Calculated properties

Formula & Space group & Case & Functional & Remark & Result \\
\hline
In$_3$BiSb$_2$S$_6$ & Cm & - & rVV10 & - & reciprocal of the direction-averaged inverse hole effective mass 0.342 m_0; highest phonon frequency at q = 0 for the cell used in the calculation 231.2 cm^-1; alloy formation enthalpy from the R3m parent compounds InBiS$_2$ and InSbS$_2$ -0.884 meV per atom \\
Sc$_2$GaAlAs$_4$ & Amm2 & - & LAK & - & reciprocal of the direction-averaged inverse hole effective mass 0.837 m_0 \\
Bi$_2$Se$_2$ICl & Pmn2$_1$ & - & DFT (PBEsol) & - & reciprocal of the direction-averaged inverse hole effective mass 1.010 m_0 \\
Bi2Te3 & R3m & sheet, 2 layers & r²SCAN+D3(BJ) & - & reciprocal of the direction-averaged inverse hole effective mass 0.557 m_0 \\
Lu$_2$S$_2$Te & Immm & - & DFT (PBEsol) & - & reciprocal of the direction-averaged inverse hole effective mass 0.292 m_0; G$_{Hill}$ 28.15 GPa; modulus of elasticity (Hill average) 71.34 GPa; Poisson's ratio from the Hill-averaged bulk and shear moduli 0.267; longitudinal wave velocity of the polycrystalline aggregate 3.659 km s⁻¹ \\
alpha-LaS2 & P21/c & - & DFT (PBEsol) & - & reciprocal of the direction-averaged inverse hole effective mass 0.431 m_0 \\
In$_2$S$_3$ & Cm & two-dimensional crystal, layer count 1 & mTASK & - & reciprocal of the direction-averaged inverse hole effective mass 0.849 m_0 \\
In$_8$Te$_2$Se$_3$S$_3$ & Cm & two-dimensional crystal, layer count 1 & rVV10 & - & reciprocal of the direction-averaged inverse hole effective mass 0.260 m_0 \\
Cd$_4$SSe$_2$Te & Amm2 & - & HSE12 & - & reciprocal of the direction-averaged inverse hole effective mass 0.299 m_0 \\
GeSbTe & Pnna & two-dimensional crystal, thickness of 2 layers & HISS & doubtful & reciprocal of the direction-averaged inverse hole effective mass 0.686 m_0 \\
K5H4F & Immm & - & r²SCAN+rVV10 & - & reciprocal of the direction-averaged inverse hole effective mass 1.724 m_0 \\
Ba$_4$SSe$_3$ & R$\bar{3}$m & - & DFT-LDA & - & reciprocal of the direction-averaged inverse hole effective mass 0.461 m_0 \\